crystal & space group & system & functional & remark & result \\
\hline
TiN(111)/o-Hf$_{0.5}$Zr$_{0.5}$O$_2$/TiN(111) capacitor & - & N atom (bonded to 4 Ti at 1.85 to 2.42 Å; 2.2 Å from the defect's centre; 0.4 Å into the electrode from the electrode's outer plane that the polarization points towards) at interstitial O (2.6 Å into the electrode from the electrode's outer plane that the polarization points towards) in a stack & r2SCAN ΔSCF & atoms' shifts narrowly missed their lab check; one small model of the interface; a lower structure may be missing; the stack's own moments are left out & core-level N 1s binding energy (from the Fermi level, calibrated to one measured line) 396.26 eV; core-level N 1s binding-energy shift (relative to the mean line inside the electrode without the defect) -0.80 eV \\
m-ZrO$_2$ & - & defect pair of Zr-site Ga and O-site Cl ($\mathrm{Ga_{Zr}}$–$\mathrm{Cl_{O}}$), charge -1, spin 1/2, on the O site with 3 Zr at a mean 2.09 Å, about C1 symmetry, nucleus: Zr with 7 O at 2.03 to 2.32 Å, 3.97 Å from the atom with the most spin & DD-PBE0 on HSE06 geometries & hardly checked against measurements for such a metal; this charge is never the stable one; the orbital term is left out, and may be large; the isotropic part lacks core polarization & axial ⁹¹Zr hyperfine coupling b (A∥ = a + 2b) 0.81 MHz \\
gas-phase TS for protolytic formation of GeI$_4$ from GeHI$_3$ and HI with release of H$_2$ & - & singlet path & ωB97X-D3(BJ) & - & Ge-H distance (breaking bond) 1.78 Å; Ge-H Mayer bond order (breaking bond) 0.38; H-I distance (breaking bond) 2.05 Å; H-I Mayer bond order (breaking bond) 0.30; Ge-I distance (forming bond) 2.96 Å; Ge-I Mayer bond order (forming bond) 0.58 \\
[MoO$_2$(C$_7$H$_4$O$_3$)(OH)(H$_2$O)]⁻ in aqueous solution & - & distorted octahedral, singlet, ligand bound by 1 carboxyl O and 1 phenolic O; ligand, in any protonation state: salicylate & ωB97M-V/SMD//B3LYP-D4 with no outer waters & - & intrinsic atomic orbital charge on Mo 1.87 e; intrinsic atomic orbital charge on the salicylate ligand -1.25 e; intrinsic atomic orbital charge on the water ligand 0.08 e; mean intrinsic atomic orbital charge per oxo ligand -0.64 e; intrinsic atomic orbital charge on the hydroxide ligand -0.43 e; intrinsic atomic orbital charge on the most positive H 0.424 e \\
an O vacancy near the interface of amorphous Y2O3 on amorphous SiO2 & - & 2.7 Å into the amorphous Y2O3 from interface 1, at a site bonded to 4 Y & DFT-r2SCAN & one site in one model; shallow levels aren't counted; the defect moves or rebonds away from this site; a lower structure may be missing & stable charge with the Fermi level at the VBM of amorphous Y2O3 2 e; stable charge with the Fermi level at the CBM of amorphous Y2O3 -1 e \\
thermal ALD of Ti5Si3 on Si/Ti-terminated Ti5Si3(0001) from Ti(CH3)2Cp2, then Si2Cl6, then H2 & - & doses: 10 Pa for 2 s then 100 Pa for 10 s then 100 Pa for 10 s, with 5 s purges & a mean-field microkinetic model on rev-vdW-DF2 (worse than guessing on published processes) & this model missed its lab check; the model has no sink for the precursor's carbon, so any that stays limits growth; some by-products' volatility is assumed; saturation is unsure, as dense layers rebuild the surface; etching, with solid C favoured; that may be false, as this functional puts deposition too far uphill; the amount may depend on the film's assumed reach & net Si growth per cycle (400 °C) -5.6 atoms/nm²; net Ti growth per cycle (400 °C) -9.4 atoms/nm² \\
the gas-phase protolysis In(CH3)3 + CH3SH → In(CH3S)(CH3)2 + CH4 & - & - & ωB97M-V//ωB97X-D3(BJ) & this method missed its lab check on activation energies & activation enthalpy at 298 K (from separated reactants, singlet path) 41.8 kJ/mol \\
SiH3CH3 adsorbed on Si-terminated MnP-type RhSi(011) (axes b < a < c) precovered with 4.4 CH2CHCH2 per nm² & - & 1.58 nm² cell & r2SCAN+rVV10//rev-vdW-DF2 & the same calculation in rev-vdW-DF2 missed its lab check on clean surfaces & adsorption energy (negative if bound) -0.30 eV \\
rutile GeO$_2$ (P42/mnm) doped with Ta on 4.17% of the Ge sites (1.5×10²¹ cm⁻³) & - & periodic array of neutral dopants, at the undoped r2SCAN lattice, no spin-orbit coupling & HSE06 on r2SCAN geometries & not checked against measurements & mean energy of the lowest majority-spin Ta d level in the conduction band (above the valence band edge) 5.91 eV; bottom of the lowest majority-spin Ta d level in the conduction band (above the valence band edge) 5.77 eV; top of the lowest majority-spin Ta d level in the conduction band (above the valence band edge) 6.07 eV; filling of the lowest majority-spin Ta d level in the conduction band 0.0 %; share on Ta of the lowest majority-spin Ta d level in the conduction band 50 % \\
ScAl & No. 221 & free-standing wire, 1.08 nm across and running along [100],, 16 atoms per repeat, as Al8Sc8 & RPBE on rescaled r2SCAN geometries & functionals differ widely on its moments; its moments gain little, and may vanish with more k-points & largest atomic magnetic moment 0.00 μB \\
hydroxylated (0001) slab of hexagonal La$_2$O$_3$ (OH coverage: 10.0 nm⁻²) & - & surface O atom (bonded to H and 2 La, and to Al of the adsorbate; donating an H bond to O; 0.2 Å above the adsorbate-free surface's top heavy atom) beside the adsorbed product of the step O-H* + AlEt3 → O-AlEt2* + C2H6, coverage 0.83 per nm² & r2SCAN on r2SCAN+rVV10 geometries & one of several forms of this termination; the surface is metastable, as it has a lower form; the product may have lower forms & Bader charge of O (ground state) -1.51 e \\
HfZrO4 & Pc & N on O's site next to Y on Zr's site, polar orthorhombic phase, Hf and Zr in alternate (001) planes, charge +1, spin 1/2, on the O site with 2 Hf and 1 Zr at a mean 2.11 Å, about C1 symmetry, nucleus: Y with 7 O at 2.15 to 3.02 Å and 1 N at 2.62 Å, part of the defect, 2.62 Å from the atom with the most spin & DFT-HSE06 & the isotropic part lacks core polarization & principal ⁸⁹Y hyperfine value (smallest in size) -12.9 MHz; principal ⁸⁹Y hyperfine value (middle in size) -12.9 MHz; principal ⁸⁹Y hyperfine value (largest in size) -21.6 MHz \\
the reaction H2O2* → OOH* + H* on Ir(111) precovered with 2.9 PF3 per nm² & - & 1.03 nm² cell & RPBE//rev-vdW-DF2 & any barrier to entering the layer is left out; a reactant or product has no intact minimum; further bonds break past the saddle & energy of the transition state relative to the gas-phase reactant 0.72 eV \\
SiH$_3$CH$_3$* dissociation to CH$_3$* and SiH$_3$* on the Si-terminated Mo$_3$Si(110) surface at a precoverage of 17.7 F nm⁻² & - & 1.35 nm² cell & r2SCAN+rVV10//rev-vdW-DF2 & the same calculation in rev-vdW-DF2 missed its lab check on clean surfaces' barriers; the surface itself rearranges; the layer rearranges into a higher form than its reference, and a lower one may exist; only an estimate, as no saddle converged & activation barrier from the adsorbed reactant 4.72 eV; reverse activation barrier from the separately adsorbed products 1.58 eV; energy of the transition state relative to the gas-phase reactant 4.46 eV \\
amorphous In-Ga-O with In:Ga = 2:1 & - & In atom (neighbours O at 2.05, 2.11, 2.14, 2.22 and 2.23 Å; nearest metal In at 3.22 Å; 2.34 Å from the defect) at an O vacancy (charge +2; the missing O was bonded to 4 In; nearest metals In at 2.2 Å, In at 2.3 Å, In at 2.3 Å, In at 2.5 Å and In at 3.6 Å) & r2SCAN ΔSCF & not checked against measurements; a learned potential made the glass; without the cell's charged background, about 0.2 eV higher per unit of positive charge & core-level In 3d binding-energy shift (relative to its element's mean in the defect-free film) 0.35 eV \\
antipolar orthorhombic Pbca Hf$_{0.5}$Zr$_{0.5}$O$_2$ with cation fractions of 3.12% aluminum and 3.12% phosphorus & - & stress-free, one quasi-random Hf15Zr15AlPO64 cell & r2SCAN+rVV10 & not checked against measurements & energy relative to the polar Pca21 phase 0.4 meV per formula unit \\